| crystal | system | theory | remark | result |
|---|---|---|---|---|
| non-crystalline HfO2 with 6.7 surface OH groups per square nanometer | reaction O-H* + MoO2Cl2 → O-MoO2Cl* + HCl at a full inhibitor layer of butylphosphonic acid (bound by BuPO3H2 + OH* → PC4H10O3* + H2O; 3.3 per nm²), 1.19 nm² cell | HSE06-D3(BJ)//r2SCAN+rVV10 | not checked against measurements; one patch of a glass that a learned potential made | transition-state energy (relative to the separated reactants) 0.05 eV; activation barrier (from the adsorbed state) 0.87 eV; shift of the transition-state energy by the inhibitor (inhibited less uninhibited surface, each at its best site) 1.20 eV; reaction energy (from the separated reactants to the adsorbed products) -0.12 eV; reaction energy (from the separated reactants to the separated products) -0.10 eV |
| bare tungsten(110) | reaction MoOF4 → MoOF3* + F*, 1.13 nm² cell | RPBE//r2SCAN+rVV10 | r2SCAN+rVV10 missed its lab check on barriers; a lower path may exist; other bonds change too | transition-state energy (relative to the separated reactants) -2.02 eV |
| amorphous Al2O3 with 7.2 OH per nm² | reaction O-H* + MoO2Cl2 → O-MoO2Cl* + HCl at a full inhibitor layer of ethanethiol (bound by EtSH + OH* → C2H5S* + H2O; 4.5 per nm²), 1.11 nm² cell | rev-vdW-DF2//r2SCAN+rVV10 | not checked against measurements; an unconfirmed saddle; one patch of a glass that a learned potential made; the slab has a lower form | transition-state energy (relative to the separated reactants) 0.61 eV; activation barrier (from the adsorbed state) 1.44 eV |
| non-crystalline SiO2 with 4.1 surface OH groups per square nanometer | reaction [C4H10O2Si]H* + Ru(EtCp)2 → [C4H10O2Si]Ru(EtCp)* + EtCpH (Ru(EtCp)2 = bis(ethylcyclopentadienyl)ruthenium) at a full inhibitor layer of butyltrihydroxysilane (bound by Si(nBu)(OH)3 + H* → SiC4H11O2* + H2O; 2.8 per nm²), 1.45 nm² cell | rev-vdW-DF2//r2SCAN+rVV10 | not checked against measurements; one patch of a glass that a learned potential made; the slab has a lower form | transition-state energy (relative to the separated reactants) 1.14 eV; activation barrier (from the adsorbed state) 1.91 eV; reaction energy (from the separated reactants to the adsorbed products) 0.27 eV; reaction energy (from the separated reactants to the separated products) 1.86 eV |
| Cu2O(100) model of the Cu native oxide, with 5.6 bridging OH sites per nm² | reaction [C4H9S]* + Ru(EtCp)2 → EtCp* + [C4H9S]Ru(EtCp) (Ru(EtCp)2 = bis(ethylcyclopentadienyl)ruthenium) at a full inhibitor layer of butanethiol (bound by BuSH + OH* → C4H9S* + H2O; 5.6 per nm²), less one molecule per cell,, 1.43 nm² cell | HSE06-D3(BJ)//r2SCAN+rVV10 | not checked against measurements; a structure isn't fully relaxed; a surface atom is drawn up, over an unknown barrier; from a constrained structure, not a true saddle | transition-state energy (relative to the separated reactants) 4.46 eV; activation barrier (from the adsorbed state) 5.14 eV |
| amorphous SiCN:H with a hydrogen content of 39 at.% (simulation cell Si36N22C28H54) | reaction Si-H + HCl → Si-Cl + H2 of one molecule with one Si-H bond, at one 1.49 Å bond picked as typical, with the attacked Si bonded to 1 H, 2 N and 1 C, and the leaving H to 1 Si | r2SCAN on r2SCAN+rVV10 geometries | barely checked against measurements; the glass is a bond-switching model; probably about 0.2 eV too low, to judge by coupled cluster on molecules | transition-state energy (relative to the free gas and the empty glass) 1.58 eV; activation barrier (from the molecule's lowest state beside the bond) 1.61 eV |
| amorphous Si3N4 with 4.3 NH2 and 4.3 NH per nm² | reaction N-H* + Hf(NMe2)4 → N-Hf(NMe2)3* + HNMe2 (Hf(NMe2)4 = tetrakis(dimethylamido)hafnium) at a full inhibitor layer of benzotriazole (bound by benzotriazole + NH2* → C6H4N3* + NH3; 3.4 per nm²), 1.16 nm² cell | optB88-vdW//r2SCAN+rVV10 | not checked against measurements; from a constrained structure, not a true saddle; its edge-sharing tetrahedra may be unusually reactive; one patch of a glass that a learned potential made; the slab has a lower form | transition-state energy (relative to the separated reactants) 3.21 eV; activation barrier (from the adsorbed state) 4.16 eV; shift of the transition-state energy by the inhibitor (inhibited less uninhibited surface, each at its best site) 4.15 eV |
| pristine (100) surface of TiN | reaction [C6H6N]* + WF6 → F* + [C6H6N]WF5 at a full inhibitor layer of aniline (bound by aniline → C6H6N* + ½ H2; 4.5 per nm²), 1.78 nm² cell | optB88-vdW//r2SCAN+rVV10 | not checked against measurements; from a constrained structure, not a true saddle; other bonds change too; the top may be a constrained point on the way into the layer | transition-state energy (relative to the separated reactants) 1.11 eV |
| amorphous MoO3 with 4.1 OH per nm² (a model of molybdenum's native oxide) | reaction [C2H5O]* + Hf(NMe2)4 → NMe2* + [C2H5O]Hf(NMe2)3 (Hf(NMe2)4 = tetrakis(dimethylamido)hafnium) at a full inhibitor layer of ethanol (bound by EtOH + OH* → C2H5O* + H2O; 3.4 per nm²), 1.46 nm² cell | rev-vdW-DF2//r2SCAN+rVV10 | not checked against measurements; from a constrained structure, not a true saddle; one patch of a glass that a learned potential made | transition-state energy (relative to the separated reactants) -1.27 eV; activation barrier (from the adsorbed state) 0.05 eV |
| non-crystalline ZrO2 | reaction Zr-O + NH3 → Zr-NH2 + H-O of one molecule with one Zr-O bond, at one 2.02 Å bond picked as typical, with the attacked Zr bonded to 7 O, and the leaving O to 3 Zr at angles of 107° and 145° to the bond | r2SCAN+rVV10 | barely checked against measurements; a learned potential made the glass; other bonds change too; probably about 0.2 eV too low, to judge by coupled cluster on molecules; the search is unsure in glasses with a metal; the attacked bond doesn't fully break | transition-state energy (relative to the free gas and the empty glass) 2.88 eV |
| bare ruthenium(0001) | reaction AlMe2(OiPr) → AlMe(OiPr)* + Me* (AlMe2(OiPr) = isopropoxodimethylaluminium) at a full inhibitor layer of (dimethylamino)trimethylsilane (bound by SiMe3(NMe2) → SiC5H14N* + ½ H2; 1.9 per nm²), 1.57 nm² cell | rev-vdW-DF2//r2SCAN+rVV10 | not checked against measurements; the inhibitors move aside, over an unknown barrier; the top may be a constrained point on the way into the layer | transition-state energy (relative to the separated reactants) 0.31 eV |
| H/AlN(0001), with the reaction site excluded from the H coverage | reaction GaCH3(g) + NH2* → NH(GaH(CH3))* (insertion in a surface bond) at a surface Al atom, H on three top atoms in four, a neighbouring Al bears H, 1.00 nm² cell | HSE06-D3(BJ)//r2SCAN+rVV10 | not checked against measurements; a higher saddle may lie on the way; the surface rearranged as it relaxed | transition-state energy (relative to the separated reactants) 0.00 eV; reverse barrier 2.27 eV |